At the PBE level, Hf3ZrGe2Si6 (C2) (remark: doubtful: it includes the strain energy of another functional's geometry) shows an E_mix (ref. Hf₂GeSi₃ and Zr₂GeSi₃, both C2) of -0.209 meV atom⁻¹.